DFT results

We ran PBEsol on Ge on the C site in thallium tetracyanoborate (C2/c, No. 15) (site fraction 1/16) (remark: doubtful: the cell isn't fully relaxed) and found that its substitutional energy is 2.15 eV.
We ran PBEsol on TiPdAu₂ (001) (Pmmn, No. 59) (9.9 Å slab) and found that its electronic DOS in a window of about ±0.2 eV centered on the Fermi energy is 0.829 states/eV per atom.
We ran HSE06 on SrYAgSTe₂ (Cmcm, No. 63) and found that its unit-cell parameter a is 4.356 Å, its lattice constant b is 14.49 Å, its c-axis lattice parameter is 10.61 Å, its calculated density is 5.669 g/cm3, its nearest-neighbor distance averaged over all atoms is 2.777 Å and its shortest interatomic distance d_min is 2.576 Å.
When Ag₂Zn₂InGa (Pm, No. 6) is calculated with PET-MAD-S 1.6 (machine-learned potential), the Hill shear modulus is 12.32 GPa, the Young's modulus (Voigt–Reuss–Hill average) is 34.83 GPa, the energy relative to the composition-weighted average of AgZnGa and AgZnIn in their P3m1 forms is 5.858 meV atom⁻¹, the Poisson's ratio (Voigt–Reuss–Hill average) is 0.413, the longitudinal sound velocity vl (polycrystalline) is 3.163 km/s and the transverse elastic wave velocity in the polycrystal is 1.214 km/s.
We ran HSE06 on Mg₃AgCu₂ (110) (P4/mmm, No. 123) (8.8 Å slab) and found that its computed band gap is 0.00 eV.
When Ca₃Ta₃WN₇Cl (Cm, No. 8) (close dopant pair) is calculated with HISS, the electronic DOS in a window of about ±0.4 eV centered on the Fermi energy is 0.253 states/eV per atom.
We ran PET-OMat-S (machine-learned potential) on Nb₄Co₃ (P6/mmm, No. 191) and found that its V/N is 14.8 A^3/atom.
We ran MACE-MPA-0 (machine-learned potential) on HfZr₂O (C2/c, No. 15) and found that its ΔEf is -1.43 eV atom⁻¹.
We ran HSE06 on TaNbMoRh (F4̄3m, No. 216) and found that its electronic DOS in a window of about ±0.4 eV centered on the Fermi energy is 0.733 states/eV per atom.
We ran r2SCAN on Mo on the Fe site in MnFe₂Co₃Ni₆ (P2/m, No. 10) (site fraction 1/4) and found that its substitutional energy is 0.70 eV.
We ran PBEsol on a neutral Te vacancy defect in La₄SbAs₂Te (P2/m, No. 10) (32-atom host supercell, chemical potentials taken from the elemental phases) and found that its formation energy E_f is 4.13 eV.
When Cd on the Ag site (site 6 of 6) in Ag₁₁CuSn₃Sb (Pmm2, No. 25) (site fraction 1/22) is calculated with HSE06, the electronic DOS in a window of about ±0.4 eV centered on the Fermi energy is 0.220 states/eV per atom.
When Mn₃Cr₅Fe₃Si₅ (R3m, No. 160) is calculated with OFR2 (remark: doubtful: it includes the strain energy of another functional's geometry), the ΔEf is -0.14 eV atom⁻¹.
When Sr on the Cs site in cesium hexafluoroplatinate(IV) (P3̄m1, No. 164) (16.7% Sr doping) is calculated with r2SCAN, the unit-cell parameter a is 6.105 Å, the c-axis lattice parameter is 5.055 Å, the average bond length at the dopant site (12 nearest neighbors) is 2.865 Å and the lattice volume change on a per-atom basis is -2.539 %.
We ran r2SCAN on V₅MnFe₄ (110) (P4/mmm, No. 123) (8.0 Å slab) (remark: doubtful) and found that its vacuum work function is 4.54 eV.
We ran r2SCAN on the (101) surface of Nb3IrPt2 (P4/mmm) (8.2 Å film) and found that its vacuum work function is 4.50 eV.
We ran r²SCAN+rVV10 on V₂CuGa (010) (P2₁/m, No. 11) (9.4 Å slab) and found that its vacuum work function is 4.04 eV.
When Sn₂Ge₃Se₂Te₃ (R3m, No. 160) is calculated with HSE06, the V/N is 27.8 A^3/atom.
When Hg on the Cd site (site 2 of 3) in KLiCd₃O₄ (Cm, No. 8) (16.7% Hg doping) is calculated with HSE06, the unit-cell parameter a is 11.89 Å, the lattice constant b is 3.625 Å, the c-axis lattice parameter is 8.591 Å, the average bond length at the dopant site (4 nearest neighbors) is 2.269 Å and the lattice volume change on a per-atom basis is 0.844 %.
When ScRuNiSi₂ (I4̄m2, No. 119) is calculated with HSE06, the electronic DOS in a window of about ±0.2 eV centered on the Fermi energy is 0.316 states/eV per atom.
When Hf₂Zr₅TiC₄N₄ (C2/m, No. 12) is calculated with PET-OMat-S (machine-learned potential), the ΔEf is -1.39 eV atom⁻¹.
We ran BLYP on SZO (Pmc2₁, No. 26) and found that its ΔEf is -3.56 eV atom⁻¹. When SrZrO3 (Pnma) is measured, the formation enthalpy is -1767.3 kJ/mol (298 K).
We ran r²SCAN+SOC on the (100) surface of PdGa3 (Cmcm) (6.8 Å film) and found that its vacuum work function is 4.18 eV.
We ran PBEsol on P on the O site (site 2 of 3) in ScAu₃O₆ (P1̄, No. 2) (8.33% P doping) (remark: doubtful) and found that its net spin magnetization integrated over the cell is 0.339 μ_B and its largest on-site spin moment is 0.110 μ_B.